Q: What does r2SCAN+U give for Cr2 Fe1 O8 (C2/m)?
A: The net spin moment is 0.0 μB/atom.

Task: estimate the r2SCAN result for C1 Hg4 Sc3 (R3̄).
Answer: net spin moment 0.0 μB/atom

Q: What does r2SCAN give for F3 La1 (I4/mmm)?
A: The net spin moment is 0.0 μB/atom.

Task: estimate the r2SCAN result for Cu1 Pt2 Zn1 (I4/mmm).
Answer: net spin moment 0.0 μB/atom

Q: What does r2SCAN+U give for As1 Cr1 O3 (Pnma) (remark: the magnetic order is undecided)?
A: The net spin moment is 0.6 μB/atom.

Task: estimate the r2SCAN+rVV10 result for Be1 Mg1 S2 (P3m1).
Answer: net spin moment 0.0 μB/atom

Q: What does r2SCAN give for H4 K1 Li1 Sr1 (I4mm)?
A: The net spin moment is 0.0 μB/atom.

Task: estimate the PBE result for Rh2 Si1 Ti1 (Pnma).
Answer: net spin moment 0.0 μB/atom